Calculated properties

With LDA, we obtain for the (100) surface of AgCd2AlS4 in I-42m (8.6 Å film) (remark: doubtful: it includes the strain energy of another functional's geometry) a γ_surf of 0.80 J/m2. Calculations on the (010) surface of TlNi3O6 in C2/m (4.2 Å film) with PBEsol yield a γ_surf of 1.12 J/m2. With HSE06, we obtain for the (010) surface of Al3BNP3 in Cm (7.0 Å film) a γ_surf of 0.58 J/m2. With LDA, we obtain for the MoNiTi₂(110) surface in P4/mmm (6.6 Å film) (remark: doubtful: it includes the strain energy of another functional's geometry) a γ_surf of 2.47 J/m2. With PBEsol, we obtain for the Br₃CsZn(001) surface in C2/m (11.6 Å film) a γ_surf of 0.05 J/m2. Calculations on the NbO₄V(001) surface in C2/m (6.2 Å film) with HSE06 yield a γ_surf of 0.72 J/m2. Calculations on the AlIrMgTi(110) surface in F4̄3m (4.4 Å film) with LDA (remark: doubtful: it includes the strain energy of another functional's geometry) yield a γ_surf of 1.78 J/m2. Calculations on the (100) surface plane of UNCl (uranium nitride chloride) in P4/nmm (15.3 Å film) with PBEsol yield a γ_surf of 1.03 J/m2. Calculations on the LaMg₂Zn₄(100) surface in I4/mmm (10.4 Å film) with BEEF-vdW (remark: doubtful: it includes the strain energy of another functional's geometry) yield a γ_surf of 0.94 J/m2. Calculations on the Cd₂MgS₅Zn₂(010) surface in Cm (5.9 Å film) with HSE06 yield a γ_surf of 0.49 J/m2. Calculations on the Ir₃Sc₂Y(101) surface in P4/mmm (12.3 Å film) with r2SCAN yield a γ_surf of 2.14 J/m2. Calculations on the Ir₃Ni(110) surface in Pmmm (4.4 Å film) with PET-OMat-S (machine-learned potential) yield a γ_surf of 2.12 J/m2. With PBEsol, we obtain for the (001) surface plane of RhAs₂ (rhodium diarsenide) in P2₁/c (8.4 Å film) a γ_surf of 1.20 J/m2. With r2SCAN, we obtain for the AuPd₃Sn₆(112̄0) surface in R3̄m (8.8 Å film) a γ_surf of 0.72 J/m2. Calculations on the (11-20) surface of CaSn2Te3 in P-3m1 (11.1 Å film) with HISS (remark: doubtful: it includes the strain energy of another functional's geometry) yield a γ_surf of 0.43 J/m2. With PET-MAD-S 1.6 (machine-learned potential), we obtain for the Ba₃Sr₄(101) surface in I4/mmm (4.7 Å film) a γ_surf of 0.38 J/m2. With r2SCAN+SOC, we obtain for the Mo₈Ru(110) surface in I4/mmm (13.2 Å film) (remark: doubtful: it includes the strain energy of another functional's geometry) a γ_surf of 3.08 J/m2. Calculations on the (11-20) surface of BaSrPBr in R3m (9.0 Å film) with PET-OMat-S+D3(BJ) (machine-learned potential) yield a γ_surf of 0.71 J/m2. With MACE-MPA-0 (machine-learned potential), we obtain for the Ca₃N₃V(001) surface in Cmcm (5.0 Å film) a γ_surf of 0.68 J/m2. Calculations on the Hf₂La₂O₅Se₂(101) surface in I4/mmm (4.0 Å film) with r2SCAN+rVV10 yield a γ_surf of 1.00 J/m2. Calculations on the Au₃Cu₂Pd₃(100) surface in Immm (3.9 Å film) with rev-vdW-DF2 (remark: doubtful: it includes the strain energy of another functional's geometry) yield a γ_surf of 1.71 J/m2. Calculations on the AgBr₄H₂Rb(100) surface in I222 (9.2 Å film) with r2SCAN yield a γ_surf of 0.24 J/m2. Calculations on the (001) surface plane of ScSi (scandium monosilicide) in Pnma (7.9 Å film) with HSE06 (remark: doubtful: it includes the strain energy of another functional's geometry) yield a γ_surf of 1.88 J/m2. Calculations on the (11-20) surface of BaPtZn in P63/mmc (4.4 Å film) with optPBE-vdW (remark: doubtful: it includes the strain energy of another functional's geometry) yield a γ_surf of 0.66 J/m2.